Simulation summary

rhombohedral GeSi$_{2}$N$_{4}$ in R3m, +1.5% uniaxial deformation along [0001] by PET-OMat-S (machine-learned potential) => average volume per atom 9.1 Å³/atom
monoclinic PbGeO$_{2}$ in Cm by HSE06@PBE => calculated E$_{gap}$ 2.27 eV
Pt3PdGeSi3 in Pm, -0.5% biaxial strain in the (010) plane by AM05 => calculated E$_{gap}$ 0.00 eV
rhombohedral MgZnO$_{2}$ in R3m, -1.6% biaxial strain parallel to (0001) by DFT-PBEsol => average volume per atom 11.6 Å³/atom
TaNbO4 in P-421m by LAK => electronic DOS in a window of about ±0.4 eV centered on the Fermi energy 0.401 states/eV per atom
trigonal Mg$_{3}$Zn$_{2}$CdS$_{3}$Se$_{3}$ in P31m by HSE06@PBE => calculated E$_{gap}$ 2.76 eV
cubic cesium calcium bromide by DFT-r2SCAN => CBM effective mass 0.35 m_e
cubic HfPtSn in F-43m, with the lattice vectors of TiPtSn by PBE0 => calculated E$_{gap}$ 2.03 eV